{"formula": "(010) double perovskite Ca2CrTaO6 surface", "case": "terminated by 2 O over Ca, from the bulk band edges", "xc": "r²SCAN+U", "ionization potential (IP) [eV]": 5.87}